First-principles data

At the r²SCAN+rVV10 level, Cu2Ge2Te3 [R3] shows a magnetic moment of 0.00 μB/atom.
At the PBEsol+DMFT at 600 K with a fixed double counting level, Al4RhCoFe2 [R-3m] (double counting: fixed, bands: pbesol, kelvin: 600) shows a percentage of magnetic-ion-derived states at the poorer edge of the DMFT gap Eg, reported as 0 if Eg is zero or set by a wide band of 0.00 %.
At the r²SCAN+rVV10 level, Sc2FeTe4 [Pm] shows an enthalpy of formation of -0.96 eV/atom.
According to r²SCAN+rVV10, the (01-12) SnHfSe3 surface [R-3] has a specific surface energy of 0.40 J/m^2.
According to DFT-r2SCAN, the (110) Nb3CaO8 surface [Cm] has a specific surface energy of 0.71 J/m^2.
According to DFT-r2SCAN, MnCr2Ge [Cmcm] has a crystal density of 6.67 g/cm^3, an energy relative to the most stable decomposition products of 41 meV per atom, an E_coh of 3.56 eV/atom and a D(EF) of 0.49 per eV per atom.
According to PBEsol+DMFT at 600 K with a fixed double counting, paramagnetic, CuNiFe2 [P4/mmm] (double counting: fixed, bands: pbesol, kelvin: 600) has a DMFT spectral gap in the paramagnetic state of 0.0 eV, a DMFT long-time local moment along one axis in the paramagnetic state, maximum over sites of 2.19 Bohr magnetons and a maximum DMFT instantaneous local moment √⟨m_z²⟩ of 2.56 Bohr magnetons.
At the DFT-HSE06 level, PdCu4O5 [P4_2/m] shows a theoretical E_gap of 2.65 eV.
At the DFT-r2SCAN level, the (10-17) Sc3N surface [R-3m] shows a specific surface energy of 1.41 J/m^2.
According to r²SCAN+rVV10, InBiTe2 [R-3m] has a crystal density of 7.33 g/cm^3, an energy relative to the most stable decomposition products of 44 meV per atom, an E_coh of 2.84 eV/atom and a D(EF) of 0.03 per eV per atom.
Experimentally, TaB (orthorhombic, Cmcm) has a density of 14.2 g/cm³ (298 K). At the DFT-r2SCAN level, CrB-type TaB (non-spin-polarized) shows a crystal density of 14.18 g/cm^3, an E_coh of 7.96 eV/atom and a D(EF) of 0.204 per eV per atom.
According to DFT-r2SCAN, B2N2Se [P2] has a mean atomic volume of 18.4 Å^3/atom.
According to DFT-r2SCAN, Ge2TcO6 [P1] has a mean atomic volume of 9.9 Å^3/atom.
At the PBEsol+DMFT at 600 K with a fixed double counting level, Be3Rh4Co3 [P4/mmm] (double counting: fixed, bands: pbesol, kelvin: 600) shows a percentage of magnetic-ion-derived states at the poorer edge of the DMFT gap Eg, reported as 0 if Eg is zero or set by a wide band of 0.00 %.
At the DFT-r2SCAN level, AlGaFe3 [R-3m] shows a crystal density of 6.43 g/cm^3, an energy relative to the most stable decomposition products of 110 meV per atom, an E_coh of 4.16 eV/atom and a D(EF) of 0.47 per eV per atom.
According to r²SCAN+U, FeVB2O6 [R32] has an enthalpy of formation of -2.42 eV/atom.